Relaxed structures from a DFT study of a neutral Y atom on Ga's site in clean GaN(11-20)

They can include metastable forms and reference structures, such as a clean host or a free molecule. Learned potentials proposed many of the starting structures, and made any amorphous part.

A slab (Ga63H16N64Y), relaxed in r2SCAN+rVV10 with the first 32 atoms held:
144
Lattice="11.0051 0 0 0 10.3482 0 0 0 25" pbc="T T F"
H 1.093 2.071 6
H 6.595 2.071 6
H 4.41 4.658 6
H 9.912 4.658 6
H 1.093 7.245 6
H 6.595 7.245 6
H 4.41 9.832 6
H 9.912 9.832 6
H 4.145 2.281 6.458
H 9.648 2.281 6.458
H 1.357 4.868 6.458
H 6.86 4.868 6.458
H 4.145 7.455 6.458
H 9.648 7.455 6.458
H 1.357 10.042 6.458
H 6.86 10.042 6.458
Ga 3.668 0 7.284
Ga 9.171 0 7.284
N 3.668 1.949 7.284
N 9.171 1.949 7.284
Ga 1.834 2.587 7.284
Ga 7.337 2.587 7.284
N 1.834 4.536 7.284
N 7.337 4.536 7.284
Ga 3.668 5.174 7.284
Ga 9.171 5.174 7.284
N 3.668 7.123 7.284
N 9.171 7.123 7.284
Ga 1.834 7.761 7.284
Ga 7.337 7.761 7.284
N 1.834 9.71 7.284
N 7.337 9.71 7.284
Ga 0.894 0.029 8.865
Ga 6.396 0.029 8.865
N 0.936 1.974 8.891
N 6.438 1.974 8.89
Ga 4.609 2.617 8.864
Ga 10.112 2.617 8.863
N 4.565 4.562 8.894
N 10.069 4.562 8.891
Ga 0.895 5.204 8.866
Ga 6.396 5.204 8.866
N 0.937 7.149 8.893
N 6.439 7.149 8.893
Ga 4.609 7.79 8.867
Ga 10.112 7.79 8.865
N 4.566 9.735 8.892
N 10.069 9.735 8.891
N 3.677 1.977 10.449
N 9.179 1.976 10.448
Ga 3.66 0.027 10.472
Ga 9.162 0.027 10.47
Ga 1.843 2.615 10.471
Ga 7.345 2.616 10.47
N 1.825 4.564 10.452
N 7.327 4.565 10.452
Ga 3.661 5.202 10.477
Ga 9.162 5.202 10.47
N 3.679 7.151 10.455
N 9.18 7.151 10.451
Ga 1.844 7.788 10.474
Ga 7.345 7.788 10.475
N 1.825 9.738 10.452
N 7.328 9.738 10.451
Ga 0.913 0.026 12.046
Ga 6.416 0.025 12.046
Ga 4.59 2.615 12.043
Ga 10.091 2.614 12.04
Ga 0.915 5.201 12.048
Ga 10.092 7.787 12.046
N 0.92 1.975 12.054
N 6.423 1.975 12.052
N 4.582 4.563 12.063
N 10.085 4.562 12.053
Ga 6.416 5.201 12.052
N 0.923 7.15 12.06
N 6.425 7.151 12.061
Ga 4.591 7.786 12.051
N 4.582 9.736 12.056
N 10.084 9.736 12.055
Ga 3.67 0.024 13.647
Ga 9.168 0.024 13.644
N 3.669 1.974 13.63
N 9.167 1.975 13.629
Ga 1.837 2.612 13.642
Ga 7.332 2.621 13.64
N 1.842 4.561 13.635
N 7.325 4.569 13.643
Ga 9.163 5.196 13.64
N 3.673 7.147 13.643
N 9.174 7.147 13.637
N 1.835 9.736 13.636
N 7.336 9.731 13.636
Ga 3.677 5.197 13.664
Ga 1.84 7.786 13.651
Ga 7.335 7.78 13.659
Ga 0.918 0.025 15.214
Ga 6.409 0.015 15.211
N 0.931 1.976 15.232
N 6.414 1.966 15.219
Ga 4.584 2.622 15.205
Ga 10.102 2.611 15.195
N 10.107 4.562 15.213
Ga 0.934 5.208 15.213
N 0.937 7.158 15.246
Ga 4.59 7.781 15.227
Ga 10.1 7.791 15.208
N 4.571 9.733 15.236
N 10.084 9.74 15.23
N 4.566 4.569 15.267
Ga 6.408 5.206 15.261
N 6.429 7.16 15.252
N 3.655 1.953 16.806
N 9.172 1.96 16.807
Ga 7.357 2.615 16.803
N 7.368 4.541 16.783
N 1.825 4.566 16.844
Ga 9.159 5.196 16.799
N 9.17 7.147 16.819
N 1.835 9.725 16.839
N 7.335 9.745 16.835
Ga 3.658 0.009 16.871
Ga 9.155 0.017 16.857
Ga 1.846 2.622 16.862
Ga 3.685 5.204 16.94
N 3.682 7.151 16.86
Ga 1.859 7.775 16.89
Ga 7.336 7.77 16.902
Ga 0.732 0.158 18.197
Ga 6.258 0.199 18.21
Ga 4.705 2.732 18.184
Ga 10.25 2.736 18.181
Ga 0.698 5.312 18.206
Ga 4.827 7.911 18.209
Ga 10.264 7.916 18.191
N 0.916 1.973 18.412
N 6.443 2.042 18.428
N 10 4.551 18.434
N 0.912 7.119 18.429
N 4.601 9.738 18.417
N 10.071 9.726 18.418
N 4.553 4.528 18.476
N 6.464 7.116 18.46
Y 6.626 5.017 18.845

A slab (Ga63H16N64Y), relaxed in r2SCAN+rVV10 with the first 32 atoms held:
144
Lattice="11.0051 0 0 0 10.3482 0 0 0 25" pbc="T T F"
H 1.093 2.071 6
H 6.595 2.071 6
H 4.41 4.658 6
H 9.912 4.658 6
H 1.093 7.245 6
H 6.595 7.245 6
H 4.41 9.832 6
H 9.912 9.832 6
H 4.145 2.281 6.458
H 9.648 2.281 6.458
H 1.357 4.868 6.458
H 6.86 4.868 6.458
H 4.145 7.455 6.458
H 9.648 7.455 6.458
H 1.357 10.042 6.458
H 6.86 10.042 6.458
Ga 3.668 0 7.284
Ga 9.171 0 7.284
N 3.668 1.949 7.284
N 9.171 1.949 7.284
Ga 1.834 2.587 7.284
Ga 7.337 2.587 7.284
N 1.834 4.536 7.284
N 7.337 4.536 7.284
Ga 3.668 5.174 7.284
Ga 9.171 5.174 7.284
N 3.668 7.123 7.284
N 9.171 7.123 7.284
Ga 1.834 7.761 7.284
Ga 7.337 7.761 7.284
N 1.834 9.71 7.284
N 7.337 9.71 7.284
Ga 0.893 0.029 8.864
Ga 6.397 0.029 8.867
N 0.936 1.974 8.889
N 6.439 1.974 8.889
Ga 4.609 2.616 8.864
Ga 10.111 2.616 8.866
N 4.567 4.561 8.89
N 10.068 4.562 8.893
Ga 0.893 5.204 8.864
Ga 6.397 5.204 8.866
N 0.935 7.148 8.891
N 6.44 7.149 8.893
Ga 4.609 7.791 8.864
Ga 10.11 7.791 8.867
N 4.566 9.735 8.892
N 10.067 9.736 8.894
N 3.677 1.977 10.449
N 1.825 4.563 10.45
N 3.677 7.151 10.45
Ga 3.659 0.028 10.472
Ga 9.16 0.027 10.476
N 9.181 1.977 10.454
Ga 1.842 2.614 10.468
Ga 7.347 2.616 10.466
N 7.328 4.566 10.454
Ga 3.66 5.201 10.47
Ga 9.163 5.202 10.475
N 9.18 7.151 10.455
Ga 1.842 7.788 10.47
Ga 7.345 7.788 10.475
N 1.824 9.737 10.45
N 7.326 9.738 10.457
Ga 0.908 0.024 12.043
N 0.915 1.973 12.049
N 6.431 1.978 12.045
Ga 4.596 2.611 12.042
Ga 0.911 5.2 12.042
Ga 4.59 7.789 12.043
Ga 6.417 0.03 12.054
Ga 10.088 2.612 12.052
N 4.584 4.561 12.052
N 10.082 4.561 12.062
Ga 6.418 5.2 12.052
N 0.917 7.148 12.053
N 6.425 7.15 12.062
Ga 10.088 7.787 12.052
N 4.582 9.737 12.057
N 10.077 9.738 12.065
Ga 3.663 0.025 13.645
N 3.664 1.973 13.623
Ga 1.843 2.611 13.627
Ga 7.329 2.61 13.647
N 1.835 4.561 13.63
Ga 3.671 5.197 13.64
N 3.668 7.145 13.628
N 9.17 7.143 13.645
Ga 1.832 7.781 13.642
N 1.828 9.73 13.631
Ga 9.164 0.028 13.66
N 9.176 1.981 13.657
N 7.332 4.567 13.652
Ga 9.169 5.193 13.656
Ga 7.339 7.792 13.652
N 7.334 9.735 13.651
Ga 0.902 0.023 15.205
Ga 6.393 0.014 15.227
N 6.377 1.941 15.17
N 0.963 1.972 15.217
Ga 4.582 2.612 15.204
Ga 10.137 2.61 15.226
N 4.589 4.565 15.223
Ga 0.914 5.195 15.208
Ga 6.421 5.242 15.228
N 0.919 7.143 15.229
Ga 4.583 7.786 15.206
Ga 10.091 7.785 15.22
N 4.559 9.729 15.238
N 10.07 9.725 15.242
N 10.077 4.568 15.253
N 6.432 7.198 15.255
N 3.691 1.96 16.834
Ga 1.881 2.586 16.847
N 1.839 4.533 16.816
Ga 3.657 5.164 16.845
N 3.648 7.104 16.794
Ga 1.845 7.776 16.849
N 1.816 9.72 16.809
Ga 3.631 0.012 16.856
N 9.422 1.89 16.881
N 7.343 4.728 16.866
Ga 9.181 5.243 16.893
N 9.178 7.192 16.868
Ga 7.339 7.824 16.914
N 7.311 9.819 16.926
Ga 9.213 10.324 16.914
Y 7.347 2.534 17.103
Ga 0.79 0.148 18.235
Ga 10.436 2.73 18.249
Ga 0.775 5.319 18.204
Ga 6.207 5.387 18.242
Ga 4.679 7.869 18.201
Ga 10.308 7.91 18.246
Ga 6.113 0.061 18.384
Ga 4.616 2.679 18.38
N 4.573 4.524 18.399
N 10.113 4.53 18.426
N 0.967 7.123 18.422
N 4.432 9.655 18.436
N 1.091 1.949 18.486
N 6.385 7.197 18.464
N 10.129 9.713 18.478
N 6.185 1.832 18.837

A slab (Ga63H16N64Y), relaxed in r2SCAN+rVV10 with the first 32 atoms held:
144
Lattice="11.0051 0 0 0 10.3482 0 0 0 25" pbc="T T F"
H 1.093 2.071 6
H 6.595 2.071 6
H 4.41 4.658 6
H 9.912 4.658 6
H 1.093 7.245 6
H 6.595 7.245 6
H 4.41 9.832 6
H 9.912 9.832 6
H 4.145 2.281 6.458
H 9.648 2.281 6.458
H 1.357 4.868 6.458
H 6.86 4.868 6.458
H 4.145 7.455 6.458
H 9.648 7.455 6.458
H 1.357 10.042 6.458
H 6.86 10.042 6.458
Ga 3.668 0 7.284
Ga 9.171 0 7.284
N 3.668 1.949 7.284
N 9.171 1.949 7.284
Ga 1.834 2.587 7.284
Ga 7.337 2.587 7.284
N 1.834 4.536 7.284
N 7.337 4.536 7.284
Ga 3.668 5.174 7.284
Ga 9.171 5.174 7.284
N 3.668 7.123 7.284
N 9.171 7.123 7.284
Ga 1.834 7.761 7.284
Ga 7.337 7.761 7.284
N 1.834 9.71 7.284
N 7.337 9.71 7.284
Ga 6.392 5.208 8.848
Ga 0.893 0.029 8.867
Ga 6.396 0.028 8.866
N 0.937 1.974 8.894
N 6.439 1.971 8.891
Ga 4.61 2.615 8.866
Ga 10.111 2.616 8.869
N 4.566 4.561 8.889
N 10.072 4.561 8.889
Ga 0.896 5.203 8.864
N 0.937 7.149 8.894
N 6.438 7.152 8.892
Ga 4.607 7.793 8.867
Ga 10.11 7.79 8.869
N 4.564 9.737 8.894
N 10.067 9.736 8.896
N 1.834 4.563 10.446
N 7.326 4.564 10.41
Ga 3.66 0.028 10.477
Ga 9.161 0.028 10.48
N 3.68 1.978 10.455
N 9.179 1.978 10.461
Ga 1.845 2.613 10.475
Ga 7.343 2.617 10.47
Ga 3.664 5.201 10.471
Ga 9.16 5.197 10.468
N 9.18 7.149 10.458
N 3.679 7.15 10.455
Ga 1.844 7.791 10.475
Ga 7.345 7.789 10.475
N 1.825 9.739 10.455
N 7.327 9.736 10.455
Ga 6.409 0.025 12.047
N 10.11 4.561 12.037
Ga 0.916 5.205 12.031
Ga 6.428 5.2 12.004
Ga 0.913 0.024 12.052
N 0.925 1.971 12.06
N 6.415 1.965 12.052
Ga 4.586 2.618 12.054
Ga 10.099 2.614 12.055
N 4.578 4.57 12.068
N 0.923 7.154 12.06
N 6.428 7.157 12.07
Ga 4.587 7.782 12.054
Ga 10.092 7.787 12.054
N 4.576 9.73 12.063
N 10.083 9.735 12.066
N 7.44 4.495 13.463
Ga 3.657 0.023 13.649
N 3.656 1.964 13.633
Ga 7.369 2.577 13.62
N 1.78 4.562 13.636
Ga 3.61 5.197 13.646
Ga 9.214 5.195 13.627
Ga 9.186 0.022 13.667
N 9.204 1.964 13.661
Ga 1.821 2.613 13.658
N 3.666 7.155 13.652
N 9.173 7.153 13.654
Ga 1.825 7.783 13.661
Ga 7.341 7.831 13.659
N 1.822 9.733 13.65
N 7.337 9.785 13.652
Ga 0.904 0.029 15.231
Ga 4.537 2.579 15.235
N 4.367 4.498 15.248
Ga 0.893 5.192 15.246
Ga 4.588 7.834 15.224
Ga 10.085 7.777 15.247
Ga 6.423 0.065 15.251
N 0.926 1.983 15.261
N 6.45 2.072 15.293
Ga 10.087 2.617 15.258
N 10.039 4.573 15.293
Y 6.467 5.091 15.32
N 0.918 7.144 15.253
N 6.439 7.305 15.269
N 10.071 9.731 15.268
N 4.571 9.788 15.253
N 3.662 7.137 16.828
N 1.827 9.722 16.837
Ga 3.639 0.018 16.896
Ga 9.174 0.017 16.918
N 3.661 1.955 16.871
N 9.211 1.958 16.9
Ga 1.849 2.605 16.9
N 1.806 4.55 16.871
Ga 3.615 5.19 16.898
N 9.172 7.138 16.885
Ga 1.845 7.78 16.877
Ga 7.355 7.821 16.924
N 7.34 9.767 16.882
Ga 7.395 2.566 17.04
Ga 9.219 5.189 17.026
N 7.467 4.477 17.221
Ga 0.756 0.132 18.237
Ga 4.756 2.725 18.243
Ga 4.733 7.888 18.222
Ga 6.206 0.111 18.268
Ga 10.317 2.729 18.279
Ga 0.797 5.328 18.29
Ga 10.29 7.907 18.25
N 4.572 4.543 18.433
Ga 6.264 5.317 18.401
N 4.535 9.692 18.445
N 0.971 1.935 18.465
N 6.395 1.908 18.519
N 0.96 7.146 18.452
N 6.411 7.146 18.461
N 10.091 9.713 18.465
N 10.163 4.536 18.552

A slab (Ga63H16N64Y), relaxed in r2SCAN+rVV10 with the first 32 atoms held:
144
Lattice="11.0051 0 0 0 10.3482 0 0 0 25" pbc="T T F"
H 1.093 2.071 6
H 6.595 2.071 6
H 4.41 4.658 6
H 9.912 4.658 6
H 1.093 7.245 6
H 6.595 7.245 6
H 4.41 9.832 6
H 9.912 9.832 6
H 4.145 2.281 6.458
H 9.648 2.281 6.458
H 1.357 4.868 6.458
H 6.86 4.868 6.458
H 4.145 7.455 6.458
H 9.648 7.455 6.458
H 1.357 10.042 6.458
H 6.86 10.042 6.458
Ga 3.668 0 7.284
Ga 9.171 0 7.284
N 3.668 1.949 7.284
N 9.171 1.949 7.284
Ga 1.834 2.587 7.284
Ga 7.337 2.587 7.284
N 1.834 4.536 7.284
N 7.337 4.536 7.284
Ga 3.668 5.174 7.284
Ga 9.171 5.174 7.284
N 3.668 7.123 7.284
N 9.171 7.123 7.284
Ga 1.834 7.761 7.284
Ga 7.337 7.761 7.284
N 1.834 9.71 7.284
N 7.337 9.71 7.284
Ga 0.892 0.027 8.868
Ga 6.397 0.029 8.863
N 0.927 1.973 8.887
N 6.438 1.972 8.861
Ga 4.609 2.615 8.862
Ga 10.107 2.616 8.866
N 4.565 4.561 8.896
N 10.066 4.561 8.896
Ga 0.892 5.205 8.867
Ga 6.396 5.204 8.867
N 0.936 7.149 8.895
N 6.44 7.147 8.894
Ga 4.608 7.79 8.87
Ga 10.11 7.79 8.869
N 4.566 9.735 8.897
N 10.066 9.736 8.895
N 3.652 1.975 10.428
Ga 7.333 2.613 10.434
N 7.337 9.727 10.444
Ga 3.652 0.028 10.475
Ga 9.166 0.03 10.482
N 9.184 1.984 10.47
Ga 1.841 2.619 10.457
N 1.821 4.568 10.458
N 7.323 4.57 10.465
Ga 3.659 5.202 10.478
Ga 9.165 5.195 10.484
N 3.677 7.149 10.458
N 9.185 7.144 10.461
Ga 1.842 7.785 10.479
Ga 7.352 7.788 10.47
N 1.821 9.733 10.455
N 6.316 1.906 11.888
Ga 4.545 2.61 12.023
Ga 10.158 2.61 12.05
Ga 6.385 10.338 12.017
Ga 0.926 0.026 12.059
N 0.978 1.975 12.056
N 4.579 4.567 12.071
N 10.086 4.566 12.078
Ga 0.922 5.198 12.065
Ga 6.408 5.252 12.054
N 0.932 7.146 12.074
N 6.42 7.201 12.067
Ga 4.57 7.787 12.063
Ga 10.104 7.786 12.05
N 4.55 9.726 12.073
N 10.099 9.725 12.054
Ga 3.666 0.025 13.677
N 9.419 1.899 13.667
N 3.693 1.98 13.675
Y 7.335 2.541 13.708
Ga 1.848 2.603 13.68
N 1.832 4.555 13.663
N 7.332 4.744 13.666
Ga 3.669 5.188 13.675
Ga 9.188 5.249 13.673
N 3.669 7.139 13.663
N 9.188 7.198 13.662
Ga 1.834 7.784 13.674
Ga 7.336 7.812 13.678
N 1.827 9.737 13.665
N 7.332 9.812 13.675
Ga 9.237 10.332 13.676
Ga 0.921 5.197 15.25
Ga 0.926 0.026 15.261
N 0.987 1.977 15.305
Ga 4.538 2.607 15.319
Ga 10.165 2.61 15.271
N 4.572 4.567 15.276
N 10.081 4.568 15.264
Ga 6.403 5.254 15.266
N 0.938 7.147 15.27
N 6.424 7.204 15.285
Ga 4.568 7.784 15.252
Ga 10.107 7.786 15.26
N 4.538 9.724 15.278
N 10.094 9.727 15.295
Ga 6.377 10.329 15.318
N 6.306 1.896 15.516
Ga 3.646 0.018 16.929
Ga 9.155 0.02 16.915
N 3.644 1.962 16.94
N 9.164 1.971 16.868
N 1.831 4.553 16.877
N 7.331 4.551 16.872
Ga 3.652 5.188 16.922
Ga 9.153 5.186 16.904
N 3.666 7.133 16.877
N 9.17 7.132 16.865
Ga 1.849 7.776 16.916
Ga 7.357 7.783 16.933
N 1.831 9.72 16.883
N 7.341 9.72 16.913
Ga 1.846 2.609 16.959
Ga 7.333 2.599 17.016
Ga 0.728 5.319 18.249
Ga 4.769 7.903 18.248
Ga 10.262 7.902 18.248
Ga 0.729 0.136 18.258
Ga 6.248 0.154 18.294
Ga 4.773 2.713 18.302
Ga 10.254 2.726 18.264
Ga 6.239 5.315 18.259
N 0.909 1.946 18.489
N 4.577 4.53 18.463
N 10.067 4.538 18.457
N 0.924 7.127 18.461
N 6.433 7.122 18.472
N 4.581 9.711 18.462
N 10.066 9.71 18.467
N 6.447 1.958 18.599

A slab (Ga63H16N64Y), relaxed in r2SCAN+rVV10 with the first 32 atoms held:
144
Lattice="11.0051 0 0 0 10.3482 0 0 0 25" pbc="T T F"
H 1.093 2.071 6
H 6.595 2.071 6
H 4.41 4.658 6
H 9.912 4.658 6
H 1.093 7.245 6
H 6.595 7.245 6
H 4.41 9.832 6
H 9.912 9.832 6
H 4.145 2.281 6.458
H 9.648 2.281 6.458
H 1.357 4.868 6.458
H 6.86 4.868 6.458
H 4.145 7.455 6.458
H 9.648 7.455 6.458
H 1.357 10.042 6.458
H 6.86 10.042 6.458
Ga 3.668 0 7.284
Ga 9.171 0 7.284
N 3.668 1.949 7.284
N 9.171 1.949 7.284
Ga 1.834 2.587 7.284
Ga 7.337 2.587 7.284
N 1.834 4.536 7.284
N 7.337 4.536 7.284
Ga 3.668 5.174 7.284
Ga 9.171 5.174 7.284
N 3.668 7.123 7.284
N 9.171 7.123 7.284
Ga 1.834 7.761 7.284
Ga 7.337 7.761 7.284
N 1.834 9.71 7.284
N 7.337 9.71 7.284
Ga 6.401 5.207 8.833
Ga 0.893 0.026 8.87
Ga 6.387 0.028 8.862
N 0.939 1.969 8.893
N 6.425 1.961 8.882
Ga 4.602 2.62 8.873
Ga 10.118 2.618 8.866
N 4.556 4.571 8.911
N 10.097 4.561 8.87
Ga 0.894 5.211 8.853
N 0.939 7.155 8.897
N 6.441 7.159 8.906
Ga 4.602 7.786 8.876
Ga 10.11 7.792 8.87
N 4.557 9.73 8.899
N 10.066 9.735 8.896
N 7.434 4.493 10.276
N 3.659 1.967 10.448
Ga 7.372 2.578 10.44
Ga 9.203 5.199 10.446
Ga 3.645 0.028 10.475
Ga 9.179 0.028 10.487
N 9.209 1.968 10.467
Ga 1.826 2.616 10.483
N 1.767 4.564 10.453
Ga 3.589 5.2 10.477
N 3.672 7.157 10.474
N 9.179 7.157 10.466
Ga 1.831 7.789 10.491
Ga 7.349 7.843 10.481
N 1.811 9.737 10.468
N 7.329 9.79 10.462
Ga 0.909 0.028 12.072
Ga 6.413 0.056 12.077
N 0.923 1.98 12.084
N 6.424 2.054 12.092
Ga 4.52 2.575 12.075
Ga 10.089 2.617 12.076
N 4.334 4.489 12.087
N 10.056 4.571 12.092
Y 6.418 5.129 12.097
Ga 0.897 5.195 12.079
N 0.918 7.146 12.083
N 6.424 7.333 12.088
Ga 4.569 7.841 12.073
Ga 10.086 7.781 12.075
N 10.08 9.73 12.083
N 4.562 9.789 12.082
Ga 3.653 0.024 13.695
Ga 9.186 0.024 13.687
N 3.652 1.964 13.697
N 9.202 1.964 13.681
Ga 1.819 2.612 13.692
N 1.775 4.562 13.701
Ga 3.6 5.195 13.707
Ga 9.215 5.195 13.747
N 3.665 7.153 13.668
N 9.171 7.153 13.679
Ga 1.823 7.785 13.682
Ga 7.341 7.838 13.703
N 1.819 9.733 13.67
N 7.336 9.787 13.686
Ga 7.366 2.572 13.751
N 7.449 4.486 13.91
Ga 0.907 0.024 15.257
Ga 6.404 0.026 15.278
N 0.927 1.973 15.287
N 6.418 1.966 15.318
Ga 4.588 2.618 15.262
Ga 10.098 2.616 15.272
N 4.575 4.574 15.281
N 10.104 4.565 15.336
Ga 0.912 5.207 15.294
N 0.926 7.158 15.282
N 6.433 7.157 15.288
Ga 4.588 7.781 15.255
Ga 10.09 7.788 15.266
N 4.569 9.731 15.277
N 10.074 9.737 15.285
Ga 6.431 5.198 15.351
Ga 3.65 0.023 16.912
Ga 9.152 0.022 16.922
N 3.669 1.969 16.879
N 9.167 1.969 16.886
Ga 1.851 2.606 16.921
N 1.845 4.552 16.894
Ga 3.659 5.193 16.931
N 3.667 7.138 16.874
N 9.166 7.138 16.885
Ga 1.85 7.783 16.915
Ga 7.348 7.781 16.935
N 1.834 9.728 16.87
N 7.333 9.725 16.889
Ga 7.348 2.608 16.952
N 7.335 4.555 16.97
Ga 9.156 5.191 16.956
Ga 0.739 0.143 18.251
Ga 6.232 0.141 18.266
Ga 4.76 2.728 18.266
Ga 10.272 2.73 18.266
Ga 0.748 5.316 18.272
Ga 6.231 5.324 18.324
Ga 4.753 7.911 18.253
Ga 10.27 7.906 18.256
N 6.425 1.947 18.493
N 0.934 1.951 18.468
N 4.562 4.538 18.487
N 10.088 4.539 18.498
N 0.933 7.13 18.464
N 6.42 7.14 18.486
N 4.56 9.719 18.465
N 10.076 9.716 18.466
